We ran transition-state theory on optB88-vdW//r²SCAN+rVV10 on the reaction [C4H9S]* + GaMe3 → Me* + [C4H9S]GaMe2 (GaMe3 = trimethylgallium) at a full inhibitor layer of butanethiol (bound by BuSH + OH* → C4H9S* + H2O; 3.3 per nm²) on amorphous HfO2 with 6.7×10¹⁴ OH/cm² (at a gas pressure of 10 Pa, in a 1.19 nm² simulation cell) (remark: not checked against measurements; from a constrained structure, not a true saddle; one patch of a glass that a learned potential made; the products lie above the transition state; with estimated vibrations) and found that its base-10 logarithm of the unimolecular rate constant from the adsorbed state in s⁻¹ at 250 °C is 1.2.